First-principles data

hydroxylated w-ZnO(0001) with a bridging OH coverage of 5.6 nm⁻², Ga atom (in C4H12GaN2; bonded to 2 N, and to 2 O of the surface) of the adsorbed product of the step O-H* + Ga(NMe2)3 → O-Ga(NMe2)2* + HNMe2, at a coverage of 0.92/nm² by r2SCAN ΔSCF on r2SCAN+rVV10 geometries (remark: not checked against measurements; the slab has an unscreened polarization field; the product may have lower forms) → core-level Ga 2p3/2 binding-energy shift (relative to Ga bonded to 3 N in gaseous Ga(NMe2)3) -2.99 eV, initial-state part of the Ga 2p3/2 shift (relative to Ga bonded to 3 N in gaseous Ga(NMe2)3) -2.20 eV, final-state (screening) part of the Ga 2p3/2 shift (relative to Ga bonded to 3 N in gaseous Ga(NMe2)3) -0.79 eV
P in-diffusion at Si-terminated TaSi₂(101̄2), P at 1.0 at./nm², from its strongest binding site on the surface to its strongest within 2.15 Å below it by RPBE + harmonic transition-state theory on rescaled rev-vdW-DF2 geometries and vibrations (remark: not checked against measurements; rough, as the saddle is mainly a motion of other atoms) → log₁₀ rate constant (s⁻¹) at 200 °C -33.8, log₁₀ rate constant (s⁻¹) at 300 °C -25.7, log₁₀ rate constant (s⁻¹) at 400 °C -20.0